Q: What does MACE-MPA-0+D3(BJ) (machine-learned potential) give for InGa2As3 [C2221]?
A: The enthalpy of formation is -0.26 eV atom⁻¹.

Task: estimate the rSCAN result for trigonal CuNa<sub>2</sub>ClBr<sub>2</sub> [P3m1] (remark: doubtful: it includes the strain energy of another functional's geometry).
Answer: enthalpy of formation -1.37 eV atom⁻¹

Q: What does PBEsol give for trigonal Ni<sub>2</sub>Co<sub>2</sub>SiGe [P3m1]?
A: The enthalpy of formation is -0.39 eV atom⁻¹.

Task: estimate the SevenNet-0 (machine-learned potential) result for CaOsO2Te [P4/mmm].
Answer: enthalpy of formation -0.90 eV atom⁻¹

Task: estimate the PBEsol result for tetragonal PbSiGe<sub>2</sub> [P-4m2].
Answer: enthalpy of formation 0.22 eV atom⁻¹

Task: estimate the SCAN result for SnSi3C2Ge2 [P3m1] (remark: doubtful: it includes the strain energy of another functional's geometry).
Answer: enthalpy of formation 0.39 eV atom⁻¹

Task: estimate the PBE result for orthorhombic Al<sub>2</sub>GaSc<sub>2</sub>P<sub>5</sub> [Imm2] (remark: doubtful: it includes the strain energy of another functional's geometry).
Answer: enthalpy of formation -0.69 eV atom⁻¹

Task: estimate the revPBE result for monoclinic AuLiNa<sub>6</sub>S<sub>4</sub> [C2/m] (remark: doubtful: it includes the strain energy of another functional's geometry).
Answer: enthalpy of formation -0.97 eV atom⁻¹

Task: estimate the PBE result for orthorhombic ZrHfSiGe [Pmm2].
Answer: enthalpy of formation -0.52 eV atom⁻¹

Task: estimate the PBEsol+D3 result for trigonal Ga<sub>4</sub>TeSe<sub>2</sub>S [P3m1].
Answer: enthalpy of formation -0.53 eV atom⁻¹

Q: What does PET-OMAD-S+D3(BJ) (machine-learned potential) give for rhombohedral Sb<sub>3</sub>InS<sub>3</sub>Se<sub>3</sub> [R3m]?
A: The enthalpy of formation is -0.37 eV atom⁻¹.

Task: estimate the MACE-MPA-0 (machine-learned potential) result for tetragonal Pt<sub>2</sub>GeSi [P4/mmm].
Answer: enthalpy of formation -0.25 eV atom⁻¹

Q: What does PBEsol give for tetragonal PdCoGeSi [P4mm]?
A: The enthalpy of formation is -0.37 eV atom⁻¹.

Task: estimate the PBE result for ZrNi4As2 [P42/mnm].
Answer: enthalpy of formation -0.55 eV atom⁻¹

Task: estimate the PET-MAD-S 1.6 (machine-learned potential) result for trigonal NbHf<sub>2</sub>N<sub>3</sub> [P-3m1].
Answer: enthalpy of formation -1.68 eV atom⁻¹

Task: estimate the SevenNet-l3i5 (machine-learned potential) result for YSc2InN4 [I-4m2].
Answer: enthalpy of formation -1.29 eV atom⁻¹

Q: What does PBE give for rhombohedral InBPSb [R3m] (remark: doubtful: it includes the strain energy of another functional's geometry)?
A: The enthalpy of formation is -0.03 eV atom⁻¹.

Task: estimate the MACE-MPA-0+D3(BJ) (machine-learned potential) result for cubic double perovskite TaScBa<sub>2</sub>O<sub>6</sub> (ordering with P4/mmm symmetry, 100% of pairs unlike).
Answer: enthalpy of formation -3.43 eV atom⁻¹

Task: estimate the r2SCAN result for PtCu3Al6 [Pm] (remark: doubtful: it includes the strain energy of another functional's geometry).
Answer: enthalpy of formation -0.42 eV atom⁻¹

Q: What does PBEsol give for tetragonal LiNaSe [P4/nmm]?
A: The enthalpy of formation is -1.12 eV atom⁻¹.

Q: What does PBE give for tetragonal Sn<sub>2</sub>GeSiO<sub>8</sub> [I-4] (remark: doubtful: it includes the strain energy of another functional's geometry)?
A: The enthalpy of formation is -1.73 eV atom⁻¹.

Task: estimate the SevenNet-0 (machine-learned potential) result for Th2AsPTe2 [P-4m2].
Answer: enthalpy of formation -1.20 eV atom⁻¹

Q: What does rSCAN give for tetragonal Ru<sub>5</sub>Nb<sub>4</sub>Ti [P4/mmm] (remark: doubtful: it includes the strain energy of another functional's geometry)?
A: The enthalpy of formation is -0.36 eV atom⁻¹.

Q: What does SevenNet-0 (machine-learned potential) give for GaAlNSb [P3m1] (remark: doubtful: it relaxed to a cell whose proportions differ from the given one's by over 8%)?
A: The enthalpy of formation is -0.07 eV atom⁻¹.